Calculated properties

TaS2 in P-6m2 / r2SCAN+rVV10 / ρ 6.94 g/cm3 / E_hull (compound itself excluded from the hull) -12 meV per atom / electronic density of states at the Fermi level N(EF) 0.58 per eV per atom; vs lab value: TaS2 (hexagonal, P63/mmc): density = 6.86 g/cm³
LaB₂C₂ in P4/mbm, no. 127 / phonons alone in r2SCAN, at 300 K / electron λ_mfp (300 K, r2SCAN, any SOC correction applied) 12.8 nm / phonon-limited electrical resistivity at 300 K 14.41 μΩ-cm